Simulation summary

Q: What does r2SCAN+rVV10 give for K₄CeAc₃S₈ (R-3m)?
A: The V/N is 30.0 Å³/atom.

Q: What does DFT (r2SCAN) give for ordered Ba₀.₅Sr₀.₅Si₂O₂N₂ (P1)?
A: The V/N is 13.4 Å³/atom.

Q: What does DFT (r2SCAN) give for Sr₃Pt₄Ga₄ (I-43m)?
A: The V/N is 21.9 Å³/atom.

Task: estimate the DFT (r2SCAN) result for La₂CuZn₂ (C2/m).
Answer: V/N 23.2 Å³/atom